Calculated properties

gaseous SiH3SiH⁺, doublet, cation of: silylsilylene by ωB97X-D3(BJ) => distance from central Si to ligand H 1.490 angstrom, Si–Si interatomic distance 2.390 angstrom, H-Si-Si angle (at the central atom) 120 degrees
amorphous InGaZnO4 of low density (5.53 g/cm³), O atom (bonded to 1 In, 1 Ga and 1 Zn; to 2 Ga and 3 Zn without the defect; 3.44 Å from the defect) at interstitial H (charge -1; as a hydroxyl; nearest metals Ga at 2.4 Å, Zn at 2.5 Å, Zn at 2.5 Å, Zn at 2.9 Å and Ga at 3.1 Å) by r²SCAN (remark: not checked against measurements; a learned potential made the glass; it may ionize in a larger cell; metals trap two of the electrons, and in HSE06 such forms are almost never as stable as charge +1; includes a lasting rearrangement of the glass; without the cell's charged background, about 0.2 eV higher per unit of positive charge; with the core hole its sign may differ) => initial-state O 1s core-level binding energy shift relative to the O average in the defect-free film -0.40 eV, O 1s binding energy shift in the initial-state approximation, relative to the same atom without the defect -0.25 eV